DFT results

compound & functional & result \\
\hline
hexagonal Sr(10-11) deposited on orthorhombic NiGe(001), lattice match 2 & r2SCAN+rVV10 & work per unit area to separate the interface into two free surfaces 1.95 J/m^2; shortest film–substrate distance 2.82 Å; Φ(Sr) − Φ(NiGe) -1.99 eV \\
orthorhombic MoO3(100) deposited on orthorhombic La2TiO5(100), lattice match 2 & r2SCAN+rVV10 & work per unit area to separate the interface into two free surfaces 1.38 J/m^2; shortest film–substrate distance 1.76 Å; dipole-induced potential shift at the interface 3.02 eV \\